DFT results

Compound, System, Theory, Remark, Polarization switching barrier [meV per 4-atom cell]
two-dimensional SnSe monolayer with the SnS-type lattice, "at -2% strain along the zigzag axis with the other axis held, uniform polarization reversal at fixed lattice", r²SCAN, not checked against measurements, 113.73
two-dimensional GeS monolayer with the SnS-type lattice, "ε_biaxial = -1%, homogeneous +P to −P switching, clamped cell", LDA, not checked against measurements, 59.87
an SnS-type monolayer of GeSe, uniform polarization reversal at fixed lattice, HSE06 on r2SCAN+rVV10 geometries, not checked against measurements; not at this method's own saddle, 366.29
single layer of SnS-type SnS, uniform polarization reversal at fixed lattice, RPA@PBEsol on r2SCAN+rVV10 geometries, not checked against measurements; not at this method's own saddle, 91.54
two-dimensional SnTe monolayer with the SnS-type lattice, "ε_biaxial = +2%, homogeneous +P to −P switching, clamped cell", LDA, not checked against measurements, 0.55